Calculated properties

Na3BiO(OH)4·2H2O (space group P-1) by r²SCAN+rVV10 → magnetic moment 0.00 μB per atom
cubic dysprosium sesquioxide by r²SCAN+rVV10 → bulk modulus B_0 160 GPa [expt.: bulk modulus = 150 GPa (293 K)]